| Compound | Space group | Case | Theory | Remark | Energy of formation [eV] |
|---|---|---|---|---|---|
| Sc2Y3AlN6 | P2/m | neutral N vacancy (next to 4 Sc and 2 Y), 24-atom cell, from the pure elements | PBEsol | doubtful: it includes the strain energy of another functional's geometry | 3.55 |
| B4CoFe2Ni | Pm | neutral V_Co, 32-atom supercell, referenced to the pure elements | PET-OMat-S (machine-learned potential) | - | 1.79 |
| BiS4Ta | Cm | neutral V_Bi, 36-atom supercell, referenced to the pure elements | r2SCAN+D3(BJ)-ATM | - | 1.69 |
| BaNiSe2 | R-3m | neutral V_Se, 32-atom supercell, referenced to the pure elements | PET-OMat-S (machine-learned potential) | - | 1.28 |